First-principles data

- a free-standing (100) film of 8 cation layers cut from rock salt (Fm-3m) GaN, 2×2 cell, with 2 H2O taken up on each face per 36 Å² cell: one-shot HSE06 on r²SCAN+rVV10 orbitals and geometries (remark: not checked against measurements) polymorph energy of the parent crystal versus bulk wurtzite (P63mc) 971.7 meV per cation